Simulation summary

Fm-3m CaF2(110) on Fddd Sc2S3(001) | r2SCAN+rVV10 with HSE06 band edges | valence band discontinuity ΔE_v (positive if higher in the film): -5.60 eV | conduction band discontinuity ΔE_c (positive if higher in the film): 1.96 eV
hexagonal NbSi₂ (0001) grown on triclinic In₄Sn₃O₁₂ (001) | r2SCAN+rVV10 (remark: this method failed a lab check: work of separation) | work of separation per unit area: 2.22 J/m2
TaNi2 on InP(001) | r2SCAN | specific interfacial energy: 0.46 J/m2
HfB₂/ZnO (000-1) | r2SCAN with HSE06 band edges (remark: this method failed its lab check) | electron Schottky barrier: 1.35 eV | hole Schottky barrier: 1.15 eV
hexagonal MoP (10-11) grown on cubic YPt₃ (100) | r2SCAN+rVV10 | work of separation per unit area: 4.15 J/m2 | shortest distance across the interface: 2.31 Å | ΔΦ (film relative to the substrate): -1.10 eV
cubic AlP (110) grown on cubic CuCl (110) | r2SCAN+rVV10 | work of separation per unit interface area: 1.33 J/m2 | minimum film–substrate interatomic distance: 2.16 Å | interface dipole Δ: 0.48 eV
interface between crystalline TaVC₂ and a-HfO₂ | r2SCAN (remark: a learned potential made the glass) | work function of the separated electrode: 3.835 eV | work of separation with slabs frozen at the interface geometry: 1.665 J/m2
HfGe₂/GaN (000-1) | r2SCAN | specific interfacial energy: 0.66 J/m2
WSSe/ZrSe₂ vdW heterojunction | r2SCAN+rVV10 with HSE06 band edges (remark: this method failed a lab check: barrier for holes) | valence band discontinuity ΔE_v (positive if higher in the bottom layer): -0.709 eV
cubic In₂O₃ (110) covered by orthorhombic NiB (010) | r2SCAN+rVV10 with HSE06 band edges (remark: this method failed a lab check: a barrier's change between two metals on one substrate) | electron Schottky barrier: 0.17 eV | hole Schottky barrier: 2.44 eV
film of Cu (001) on rock salt-structured VN (110) | r2SCAN+rVV10 | interface separation energy: 2.85 J/m2 | min(W_sep, 2γ_metal): 2.85 J/m2 | equilibrium contact angle: 66 deg | interface spacing: 1.87 Å
Sr₀.₅Pb₀.₅TiO₃/La₀.₅Bi₀.₅ScO₃ heterojunction, pseudomorphic on Sr₀.₅Pb₀.₅TiO₃(001) | a dielectric-dependent hybrid + SOC (remark: this method failed a lab check: barrier for electrons) | conduction band discontinuity ΔE_c (positive if higher in the second layer): 1.070 eV
film of RuAl (110) on X2 oxyorthosilicate-structured Y₂SiO₅ (−111) | r2SCAN+rVV10 (remark: this method failed its lab check) | interface separation energy: 1.25 J/m2 | min(W_sep, 2γ_metal): 1.25 J/m2 | equilibrium contact angle: 122 deg
Fd-3m HfW2(110) on Cc Cu2GeS3(010) | r2SCAN+rVV10 (remark: this method failed a lab check: work of separation) | work of separation per unit area: 3.55 J/m2
Cr in Ni at 650 K | r2SCAN | free energy change per solute atom on segregation from the bulk to grain boundaries: -0.173 eV | GB segregation energy at the energetically preferred site: -0.209 eV | volume change per dissolved impurity atom: 2.393 Å3
GaN channel with an a-Sc₀.₉Hf₀.₁O₁.₅₅ dielectric | dielectric-dependent PBE0 (remark: a learned potential made the glass) | theoretical energy gap of the insulator: 5.848 eV
orthorhombic Ag₃PSe₄ (010)/tetragonal LaOF (101) interface | r2SCAN+rVV10 with HSE06 band edges | valence band discontinuity ΔE_v (positive if higher in the film): 1.88 eV | conduction band discontinuity ΔE_c (positive if higher in the film): -3.19 eV
cubic ZrOS (100) covered by tetragonal VNi₃ (001) | r2SCAN+rVV10 with HSE06 band edges (remark: this method failed a lab check: a barrier's change between two metals on one substrate) | electron Schottky barrier: 0.85 eV | hole Schottky barrier: 2.63 eV
Ta₃TeI₇ bilayer | r2SCAN+rVV10 | separation energy per unit area: 0.26 J/m2 | interlayer sliding stiffness: 12.8 GPa/nm | interlayer gap between outermost atomic planes: 3.114 Å
tetragonal CuMnAs (110) grown on hexagonal Ta₄AlC₃ (0001) | r2SCAN+rVV10 | work of separation per unit area: 3.35 J/m2 | shortest distance across the interface: 2.61 Å | ΔΦ (film relative to the substrate): -0.79 eV
tetragonal PdS (001) grown on tetragonal PbF₄ (001) | r2SCAN+rVV10 | work of separation per unit area: 0.91 J/m2 | shortest distance across the interface: 2.07 Å | interface dipole Δ: -3.13 eV
ZrCu₅/AlN (000-1) | r2SCAN | specific interfacial energy: 1.93 J/m2
Mo0.25W0.75Te2 on Bi2Se3 | r2SCAN+rVV10 (remark: unreliable, as it has next to no gap) | binding energy E_b: 15.70 meV/Å^2 | interlayer separation: 3.533 Å | interface dipole Δ: -0.13 eV
orthorhombic RuP₂ (101) covered by hexagonal YSi₂ (10-10) | r2SCAN+rVV10 with HSE06 band edges (remark: this method failed a lab check: a barrier's change between two metals on one substrate) | electron Schottky barrier: 0.46 eV | hole Schottky barrier: 0.59 eV